Simulation summary

## Cu<sub>4</sub>NaS<sub>4</sub> in P-3m1, No. 164, neutral Na vacancy, 36-atom supercell
PBEsol results
density of states N(E) averaged over approximately E<sub>F</sub> ± 0.4 eV: 0.305 states/eV per atom